Formula & Symmetry & Method & Result & measured \\
\hline
rhombohedral NaGeCl$_{3}$ & R-3, no. 148 & r2SCAN+rVV10 & density 2.59 g/cm³; energy relative to competing phases 39 meV per atom; crystal binding energy relative to isolated atoms 3.22 eV/atom & - \\
CsLiBi2S4 & Cmcm & PBE & density 5.27 g/cm³; energy relative to competing phases 6 meV per atom; crystal binding energy relative to isolated atoms 3.23 eV/atom & - \\
cubic KLi$_{2}$Sb & Fm-3m, no. 225 & PBE & density 3.08 g/cm³; energy relative to competing phases 78 meV per atom; crystal binding energy relative to isolated atoms 2.20 eV/atom & - \\
tetragonal CsAgCl$_{2}$ & I4/mcm, no. 140 & r2SCAN+rVV10 & density 4.04 g/cm³; energy relative to competing phases 42 meV per atom; crystal binding energy relative to isolated atoms 3.12 eV/atom & - \\
tetragonal NaYb$_{4}$O$_{4}$F & I4/m, no. 87 & r2SCAN & density 9.59 g/cm³; crystal binding energy relative to isolated atoms 5.17 eV/atom; electronic density of states at the Fermi level N(E$_{F}$) 0.254 per eV per atom & - \\
YOsIrB2 & F222 & PBE & density 11.09 g/cm³; crystal binding energy relative to isolated atoms 7.12 eV/atom; electronic density of states at the Fermi level N(E$_{F}$) 0.23 per eV per atom & - \\
orthorhombic La$_{3}$Sn$_{4}$ & Cmcm, no. 63 & r2SCAN & density 6.75 g/cm³; energy relative to competing phases -1 meV per atom; crystal binding energy relative to isolated atoms 4.41 eV/atom; electronic density of states at the Fermi level N(E$_{F}$) 0.40 per eV per atom & - \\
orthorhombic BaPdP$_{2}$ & Cmcm, no. 63 & PBE & density 4.74 g/cm³; energy relative to competing phases 14 meV per atom; crystal binding energy relative to isolated atoms 4.00 eV/atom & - \\
TlCa2SbTe4 & R3m & r2SCAN & density 5.60 g/cm³; crystal binding energy relative to isolated atoms 3.29 eV/atom & - \\
Sc2MgAl & Fm-3m & r2SCAN & density 2.83 g/cm³; energy relative to competing phases -20 meV per atom; crystal binding energy relative to isolated atoms 3.64 eV/atom; electronic density of states at the Fermi level N(E$_{F}$) 0.60 per eV per atom & - \\
monoclinic MnFe$_{2}$GaO$_{4}$(OH)$_{4}$ & P2$_{1}$, no. 4 & r2SCAN & density 4.68 g/cm³; energy relative to competing phases 29 meV per atom; crystal binding energy relative to isolated atoms 4.52 eV/atom & - \\
chernovite (YAsO$_{4}$) & - & r2SCAN & density 4.81 g/cm³; energy relative to competing phases -191 meV per atom; crystal binding energy relative to isolated atoms 5.68 eV/atom & density 4.85 g/cm³ (chernovite (zircon type)) \\
orthorhombic PrRe$_{4}$Si$_{2}$ & Pnnm, no. 58 & PBE & density 13.40 g/cm³; energy relative to competing phases 24 meV per atom; electronic density of states at the Fermi level N(E$_{F}$) 0.46 per eV per atom & - \\
cubic Mn$_{4}$Ni$_{4}$As$_{3}$P & P-43m, no. 215 & r2SCAN & density 6.84 g/cm³; energy relative to competing phases 43 meV per atom; crystal binding energy relative to isolated atoms 4.06 eV/atom; electronic density of states at the Fermi level N(E$_{F}$) 0.28 per eV per atom & - \\
monoclinic AgBi$_{3}$Te$_{3}$S$_{2}$ & P2$_{1}$/m, no. 11 & PBE & density 7.15 g/cm³; energy relative to competing phases 27 meV per atom; crystal binding energy relative to isolated atoms 2.85 eV/atom & - \\
monoclinic BiTeI & C2/m, no. 12 & r2SCAN+rVV10 & density 6.87 g/cm³; energy relative to competing phases 32 meV per atom; crystal binding energy relative to isolated atoms 2.55 eV/atom & BiTeI (P3m1): density 6.91 g/cm³ (experimental density) \\
hexagonal LaCuP & P6$_{3}$/mmc, no. 194 & r2SCAN & density 6.45 g/cm³; crystal binding energy relative to isolated atoms 4.87 eV/atom; electronic density of states at the Fermi level N(E$_{F}$) 0.75 per eV per atom & - \\
orthorhombic CoBeSi & Cmcm, no. 63 & r2SCAN & density 5.42 g/cm³; crystal binding energy relative to isolated atoms 4.69 eV/atom; electronic density of states at the Fermi level N(E$_{F}$) 0.39 per eV per atom & - \\
tetragonal LiAuF$_{4}$ & P4$_{2}$/m, no. 84 & r2SCAN & density 5.34 g/cm³; energy relative to competing phases 46 meV per atom; crystal binding energy relative to isolated atoms 3.29 eV/atom & - \\
orthorhombic NiMn$_{2}$Cr$_{2}$O$_{8}$ & Imm2, no. 44 & r2SCAN & density 4.82 g/cm³; energy relative to competing phases 72 meV per atom; crystal binding energy relative to isolated atoms 5.14 eV/atom & - \\
monoclinic ScOF & - & r2SCAN & density 3.88 g/cm³; energy relative to competing phases -28 meV per atom; crystal binding energy relative to isolated atoms 6.64 eV/atom & - \\
hexagonal elpasolite Cs$_{2}$NaCrF$_{6}$ & - & r2SCAN+U & density 4.46 g/cm³; energy relative to competing phases -42 meV per atom & - \\
orthorhombic Gd$_{2}$Co$_{5}$B$_{4}$ & Fmmm, no. 69 & r2SCAN & density 8.68 g/cm³; energy relative to competing phases 21 meV per atom; crystal binding energy relative to isolated atoms 5.55 eV/atom; electronic density of states at the Fermi level N(E$_{F}$) 0.29 per eV per atom & - \\
Th6Mn23-type Hf$_{6}$Co$_{23}$ & - & r2SCAN & density 10.84 g/cm³; energy relative to competing phases -26 meV per atom; crystal binding energy relative to isolated atoms 5.28 eV/atom; electronic density of states at the Fermi level N(E$_{F}$) 0.69 per eV per atom & - \\